## orthorhombic SrPdO3 (space group No. 63)
r2SCAN meta-GGA results
magnetic moment per atom: 0.00 μB per atom

## BaPd6O8 (space group Fm-3m), (111) surface, slab: large
BEEF-vdW, on RPBE's structures results
E_ads of OH (BEEF-vdW): 0.63 eV
E_ads of OOH (BEEF-vdW): 3.48 eV
E_ads(OH) − E_ads(OOH) (BEEF-vdW): -2.85 eV

## trigonal Sr21Zn41Si3P40 (space group No. 143)
LAK results
V/N: 21.2 Å³ per atom

## TiCr4As3S (space group C2/m)
DFT (PBEsol) results
bulk elastic modulus: 154 GPa

## wolframite-type ScTaO4 (space group No. 13), gap: G0W0
the Bethe-Salpeter equation (on r2SCAN's bands) results
Bethe-Salpeter binding energy E_b of the first singlet exciton: 0.868 eV
first bright exciton energy above S_1: 103 meV
energy of the first non-dark singlet exciton relative to the lowest singlet: 103 meV
exciton singlet–triplet splitting: 107.1 meV

## orthorhombic Sc2W3O12
r2SCAN meta-GGA results
theoretical density: 4.43 g/cm3
E_hull (compound itself excluded from the hull): -8 meV/atom
cohesive energy of the solid: 6.68 eV per atom
measured: density 4.49 g/cm³

## tetragonal ScAlTeO6 (space group No. 102)
r2SCAN+rVV10 results
electron DOS mass: 0.61 mₑ
hole density-of-states effective mass: 1.74 mₑ
smallest vertical gap to the next band up among states near the conduction band edge: 0.09 eV
smallest principal value of the conduction-band effective mass tensor: 0.65 mₑ
effective electron mass m_n* in the direction of largest mass: 0.68 mₑ
energy separation between the CBM and the opposite-spin conduction band edge: 0.00 eV

## trigonal Y6Zr3NbSn6(11-22) (space group No. 149)
r2SCAN meta-GGA results
WF: 3.58 eV

## tetragonal Zr5AgHg2 (space group No. 132)
DFT (PBEsol) results
shear modulus μ: 54 GPa
tensile modulus: 141 GPa

## monoclinic Sn(SO4)F2 (space group No. 14)
r2SCAN+rVV10, averaged at 300 K results
mean hole effective mass m_h*: 7.34 mₑ

## trigonal La12BiMg3Al5Se27 (space group No. 143), neutral Se vacancy (V_Se), Se-rich
r2SCAN meta-GGA results
defect formation enthalpy ΔH_f: 3.44 eV

## tetragonal CuGaGeTe4(100) (space group No. 82), slab: large
the study of adsorption in HSE06+D4 (starting from r2SCAN+rVV10's structures) results
E_ads of CO (HSE06+D4): -0.84 eV

## hexagonal TaRe2C2 (space group No. 194)
r2SCAN meta-GGA results
V/N: 11.5 Å³ per atom

## monoclinic AlIrV2O8 (space group No. 12)
r2SCAN+U results
magnetic moment per atom: 0.00 μB per atom

## rhombohedral Pb5ThHf4O15(10-14) (space group No. 161)
r2SCAN meta-GGA results
remark: perhaps lowered by a distortion
surface energy: 1.02 J/m^2

## triclinic NaFe2SbO4(SO4)2 (space group No. 2)
r2SCAN+rVV10 results
magnetic moment per atom: 0.00 μB per atom